{"formula": "Sn₃Ti₅B", "sg": "P6₃/mcm", "xc": "r2SCAN", "interband imaginary permittivity ε″ at 3 eV": 13, "interband imaginary permittivity ε″ at 5 eV": 12}
{"formula": "Mg₈LaSr₃", "sg": "R3m", "xc": "r2SCAN", "interband imaginary permittivity ε″ at 0.5 eV": 98, "interband imaginary permittivity ε″ at 0.75 eV": 75, "interband imaginary permittivity ε″ at 1 eV": 42, "interband imaginary permittivity ε″ at 1.25 eV": 23, "interband imaginary permittivity ε″ at 1.5 eV": 15, "interband imaginary permittivity ε″ at 2 eV": 8.0}
{"formula": "Ga₃AuCa₂", "sg": "Cm", "xc": "r2SCAN", "interband imaginary permittivity ε″ at 0.5 eV": 18, "interband imaginary permittivity ε″ at 0.75 eV": 32, "interband imaginary permittivity ε″ at 1 eV": 29, "interband imaginary permittivity ε″ at 1.25 eV": 25, "interband imaginary permittivity ε″ at 1.5 eV": 25, "interband imaginary permittivity ε″ at 2 eV": 22}
{"formula": "fluorite PaO₂", "xc": "r2SCAN", "interband imaginary permittivity ε″ at 0.5 eV": 18, "interband imaginary permittivity ε″ at 0.75 eV": 29, "interband imaginary permittivity ε″ at 1 eV": 16, "interband imaginary permittivity ε″ at 1.25 eV": 8.4, "interband imaginary permittivity ε″ at 1.5 eV": 6.2, "interband imaginary permittivity ε″ at 2 eV": 1.3}
{"formula": "Sc5AsTe5", "sg": "C2/m", "xc": "r2SCAN+rVV10", "interband imaginary permittivity ε″ at 0.5 eV": 5.9, "interband imaginary permittivity ε″ at 0.75 eV": 8.6, "interband imaginary permittivity ε″ at 1 eV": 5.8, "interband imaginary permittivity ε″ at 1.25 eV": 4.6, "interband imaginary permittivity ε″ at 1.5 eV": 4.2, "interband imaginary permittivity ε″ at 2 eV": 7.0}
{"formula": "NbGe", "sg": "Cmcm", "xc": "r2SCAN", "interband imaginary permittivity ε″ at 0.5 eV": 57, "interband imaginary permittivity ε″ at 0.75 eV": 35, "interband imaginary permittivity ε″ at 1 eV": 29, "interband imaginary permittivity ε″ at 1.25 eV": 27, "interband imaginary permittivity ε″ at 1.5 eV": 24, "interband imaginary permittivity ε″ at 2 eV": 23}
{"formula": "Pt₄LaSi₁₂", "sg": "Im3̄", "xc": "r2SCAN", "interband imaginary permittivity ε″ at 0.5 eV": 109, "interband imaginary permittivity ε″ at 0.75 eV": 67, "interband imaginary permittivity ε″ at 1 eV": 43, "interband imaginary permittivity ε″ at 1.25 eV": 22, "interband imaginary permittivity ε″ at 1.5 eV": 13, "interband imaginary permittivity ε″ at 2 eV": 11}
{"formula": "SnPt₆Sc", "sg": "P4/mmm", "xc": "r2SCAN", "interband imaginary permittivity ε″ at 0.5 eV": 21, "interband imaginary permittivity ε″ at 0.75 eV": 22, "interband imaginary permittivity ε″ at 1 eV": 21, "interband imaginary permittivity ε″ at 1.25 eV": 30, "interband imaginary permittivity ε″ at 1.5 eV": 40, "interband imaginary permittivity ε″ at 2 eV": 27}
{"formula": "InZn₄Ag₃La₂", "sg": "P4̄m2", "xc": "r2SCAN", "interband imaginary permittivity ε″ at 3 eV": 7.5, "interband imaginary permittivity ε″ at 5 eV": 6.4}
{"formula": "AlGa₄Hf", "sg": "P2₁/m", "xc": "r2SCAN", "interband imaginary permittivity ε″ at 3 eV": 23, "interband imaginary permittivity ε″ at 5 eV": 7.8}
{"formula": "La5AlS4", "sg": "I4/m", "xc": "r2SCAN+rVV10", "interband imaginary permittivity ε″ at 3 eV": 4.4, "interband imaginary permittivity ε″ at 5 eV": 4.5}
{"formula": "PtTe", "sg": "R3̄m", "xc": "r2SCAN+rVV10", "interband imaginary permittivity ε″ at 0.5 eV": 25, "interband imaginary permittivity ε″ at 0.75 eV": 18, "interband imaginary permittivity ε″ at 1 eV": 16, "interband imaginary permittivity ε″ at 1.25 eV": 21, "interband imaginary permittivity ε″ at 1.5 eV": 21, "interband imaginary permittivity ε″ at 2 eV": 24}
{"formula": "CaPd3Au2", "sg": "P6/mmm", "xc": "r2SCAN", "interband imaginary permittivity ε″ at 0.5 eV": 41, "interband imaginary permittivity ε″ at 0.75 eV": 24, "interband imaginary permittivity ε″ at 1 eV": 27, "interband imaginary permittivity ε″ at 1.25 eV": 28, "interband imaginary permittivity ε″ at 1.5 eV": 27, "interband imaginary permittivity ε″ at 2 eV": 18}
{"formula": "TiMnCoRh", "sg": "F-43m", "xc": "r2SCAN", "interband imaginary permittivity ε″ at 0.5 eV": 50, "interband imaginary permittivity ε″ at 0.75 eV": 24, "interband imaginary permittivity ε″ at 1 eV": 15, "interband imaginary permittivity ε″ at 1.25 eV": 15, "interband imaginary permittivity ε″ at 1.5 eV": 17, "interband imaginary permittivity ε″ at 2 eV": 33}
{"formula": "Nb4Ni4Si7", "sg": "I4/mmm", "xc": "r2SCAN", "interband imaginary permittivity ε″ at 3 eV": 14, "interband imaginary permittivity ε″ at 5 eV": 13}
{"formula": "Cu₁₀HfSr", "sg": "Pmmm", "xc": "r2SCAN", "interband imaginary permittivity ε″ at 0.5 eV": 105, "interband imaginary permittivity ε″ at 0.75 eV": 70, "interband imaginary permittivity ε″ at 1 eV": 36, "interband imaginary permittivity ε″ at 1.25 eV": 19, "interband imaginary permittivity ε″ at 1.5 eV": 14, "interband imaginary permittivity ε″ at 2 eV": 10}
{"formula": "NiScB₃", "sg": "Cmcm", "xc": "r2SCAN", "interband imaginary permittivity ε″ at 3 eV": 14, "interband imaginary permittivity ε″ at 5 eV": 7.7}
{"formula": "AlPd₆Sr₂As", "sg": "R3̄m", "xc": "r2SCAN", "interband imaginary permittivity ε″ at 3 eV": 9.6, "interband imaginary permittivity ε″ at 5 eV": 4.7}
{"formula": "Sn₃InTl₃S₈", "sg": "R3̄m", "xc": "r2SCAN+rVV10", "interband imaginary permittivity ε″ at 0.5 eV": 6.9, "interband imaginary permittivity ε″ at 0.75 eV": 1.8, "interband imaginary permittivity ε″ at 1 eV": 1.5, "interband imaginary permittivity ε″ at 1.25 eV": 2.0, "interband imaginary permittivity ε″ at 1.5 eV": 3.3, "interband imaginary permittivity ε″ at 2 eV": 5.5}
{"formula": "Ba2Pt2Sn", "sg": "C2/c", "xc": "r2SCAN", "interband imaginary permittivity ε″ at 3 eV": 7.9, "interband imaginary permittivity ε″ at 5 eV": 6.6}
{"formula": "CuPt₂Ba", "sg": "R3m", "xc": "r2SCAN", "interband imaginary permittivity ε″ at 3 eV": 7.3, "interband imaginary permittivity ε″ at 5 eV": 5.7}
{"formula": "Co₃HoB₂", "sg": "P6/mmm", "xc": "r2SCAN", "interband imaginary permittivity ε″ at 0.5 eV": 52, "interband imaginary permittivity ε″ at 0.75 eV": 39, "interband imaginary permittivity ε″ at 1 eV": 31, "interband imaginary permittivity ε″ at 1.25 eV": 31, "interband imaginary permittivity ε″ at 1.5 eV": 28, "interband imaginary permittivity ε″ at 2 eV": 20}
{"formula": "Cu₃PdLa₂Ge₄", "sg": "P4̄m2", "xc": "r2SCAN", "interband imaginary permittivity ε″ at 0.5 eV": 77, "interband imaginary permittivity ε″ at 0.75 eV": 37, "interband imaginary permittivity ε″ at 1 eV": 29, "interband imaginary permittivity ε″ at 1.25 eV": 20, "interband imaginary permittivity ε″ at 1.5 eV": 18, "interband imaginary permittivity ε″ at 2 eV": 17}
{"formula": "SrNi2In3", "sg": "Cmcm", "xc": "r2SCAN", "interband imaginary permittivity ε″ at 3 eV": 13, "interband imaginary permittivity ε″ at 5 eV": 7.0}